Computed values

Crystal, Space group, Functional, Enthalpy of formation [eV per atom]
ScNi5Al7, "Imm2, orthorhombic", r2SCAN, -0.6
LaRh2PdB, "P4/mmm, tetragonal", r2SCAN, -0.7
Li4MnI6F, F-43m, r2SCAN+U+rVV10, -1.3
LaPtGe3, "I4mm, tetragonal", r2SCAN, -0.8
Y2IrAu3Ga4, P-4m2, r2SCAN, -0.7
C18H16CuNa2O16, P-1, r2SCAN+rVV10, -0.8
YCu2Sn2, P4/nmm, r2SCAN, -0.4
Sc2CuIn3, "Pmm2, orthorhombic", r2SCAN, -0.4
SrIrZnSn, "R3m, rhombohedral", r2SCAN, -0.5
Cs2AgGaCl6, "Fm-3m, cubic", r2SCAN+rVV10, -1.7
FeRh2IrO8, "Cmmm, orthorhombic", r2SCAN+U, -1.1
Li2CaHfF8, "I-4, tetragonal", r2SCAN, -3.9
K2MnVBr6, P21/c, r2SCAN+U+rVV10, -1.5
BaAu2SbAs, P21/m, r2SCAN+rVV10, -0.7
Hf2Ni2Bi, "P4/mbm, tetragonal", r2SCAN, -0.4
Ru3ZnSi2, P4/mmm, r2SCAN, -0.5
MgTiPt, "P-3m1, trigonal", r2SCAN, -0.8
Bi3MnSe6, "R3, rhombohedral", r2SCAN+rVV10, -0.4
Y6InAs2Te3, "C2/m, monoclinic", r2SCAN+rVV10, -1.5
A15 Nb3Si, -, r2SCAN, -0.4
LaYGe2, "Amm2, orthorhombic", r2SCAN, -0.9
Ca3Ag3Sb2As, "P-62m, hexagonal", r2SCAN, -0.8
Ga3O3N, Pm, r2SCAN, -1.6
Mg2Ir5GeB2, "P4/mbm, tetragonal", r2SCAN, -0.5